First-principles data

compound, space group, method, remark, Debye mean of the sound speeds [km/s], highest sound speed in any direction [km/s], lowest sound speed in any direction [km/s], acoustic impedance of a polycrystal [MRayl], least lattice thermal conductivity at 300 K by Cahill's model [W/(m K)]
CoPS, "Pca21, #29", DFT-r2SCAN, -, 5.68, 8.81, 4.75, 41.9, 1.39
Ce3Np2O10, "R-3m, #166", DFT-r2SCAN, -, 3.19, 6.55, 2.37, 51.1, 1.00
ThSiS, P4/nmm, DFT-PBE, "metallic, and in good metals electrons carry most of the heat", 2.96, 5.45, 2.32, 35.8, 0.67
ThCo4P3, "P4/mmm, #123", DFT-PBE, "metallic, and in good metals electrons carry most of the heat", 3.11, 6.14, 2.49, 46.3, 0.95
KGaTe2, "I4/mcm, #140", r²SCAN+rVV10, -, 1.97, 3.76, 1.56, 14.6, 0.36
Ni3InH, "P63/mmc, #194", DFT-r2SCAN, "metallic, and in good metals electrons carry most of the heat", 3.13, 5.85, 2.53, 50.5, 1.11
NaEuCu2F8, "I422, #97", DFT-r2SCAN, -, 2.81, 5.65, 2.31, 23.7, 0.91
kesterite Cu2ZnGeSe4, -, DFT-r2SCAN, -, 2.60, 4.73, 1.85, 24.6, 0.61
CsICl2, "R-3m, #166", r²SCAN+rVV10, -, 1.62, 3.12, 1.17, 10.5, 0.29
Al(OH)3, "R3c, #161", r²SCAN+rVV10, -, 3.12, 9.11, 1.18, 19.4, 1.62
MnO(SeO4), C2/c, r²SCAN+U, -, 3.66, 7.92, 2.45, 25.1, 1.15
alpha-PbSnF4, P4/nmm, r²SCAN+rVV10, -, 1.34, 3.86, 0.94, 19.9, 0.48
VPt2, Cmcm, DFT-PBEsol, "metallic, and in good metals electrons carry most of the heat", 2.92, 5.28, 2.20, 86.9, 0.88
YPdPb, P-62m, DFT-r2SCAN, "metallic, and in good metals electrons carry most of the heat", 2.01, 3.98, 1.24, 36.1, 0.48
NaY2CuSn2, "P3m1, #156", DFT-PBEsol, "metallic, and in good metals electrons carry most of the heat", 2.88, 4.54, 2.46, 26.6, 0.62